{"formula": "amorphous In-Ga-Zn-O (In:Ga:Zn = 3:1:1)", "case": "Ga atom (bonded to 4 O; 2.95 Å from the defect) at an O vacancy with one H 2.2 Å away (charge -1; as H on metal; the missing O was bonded to 2 In and 1 Zn; the metals nearest to the vacant site are In at 1.6 Å, Zn at 1.7 Å, In at 2.4 Å, Ga at 3.3 Å and In at 3.5 Å)", "xc": "LAK on r2SCAN geometries", "remark": "such values missed their lab check; a learned potential made the glass; it may ionize in a larger cell; metals trap two of the electrons, and in HSE06 such forms are almost never as stable as charge +1", "⁷¹Ga quadrupole coupling C_Q (eQV_zz/h) [MHz]": 25.9}
{"formula": "amorphous Ga-Zn oxide (Ga:Zn = 2:1)", "case": "Ga atom (bonded to 4 O; 3.70 Å from the defect) at interstitial H (charge -1; as H on metal; nearest metals Ga at 1.6 Å, Zn at 1.8 Å, Zn at 3.0 Å, Ga at 3.4 Å and Ga at 3.4 Å)", "xc": "DFT (r2SCAN)", "remark": "such values missed their lab check; a learned potential made the glass; usually not the lowest form at this charge", "⁷¹Ga quadrupole coupling C_Q (eQV_zz/h) [MHz]": -14.8, "η_Q": 0.65}
{"formula": "amorphous InGaZnO4 (a-InGaZnO4)", "case": "Ga atom (bonded to 4 O; 3.26 Å from the defect) at interstitial H (charge -1; as H on metal; nearest metals Ga at 1.7 Å, Zn at 1.7 Å, Zn at 2.7 Å, Ga at 3.3 Å and Ga at 3.3 Å)", "xc": "HSE06 on r2SCAN geometries", "remark": "such values missed their lab check; a learned potential made the glass; usually not the lowest form at this charge; includes a lasting rearrangement of the glass", "⁷¹Ga quadrupole coupling C_Q (eQV_zz/h) [MHz]": 10.6}
{"formula": "amorphous In-Ga-Zn oxide (In:Ga:Zn = 5:1:6)", "case": "Ga atom (bonded to 4 O; 2.57 Å from the defect) at an O vacancy (charge +2; the missing O was bonded to 3 In and 1 Ga; nearest metals In at 2.4 Å, In at 2.5 Å, Ga at 2.6 Å, In at 2.8 Å and Zn at 3.4 Å)", "xc": "HSE06 on r2SCAN geometries", "remark": "such values missed their lab check; a learned potential made the glass; the sign means little, as η is near 1", "⁷¹Ga quadrupole coupling C_Q (eQV_zz/h) [MHz]": -25.7}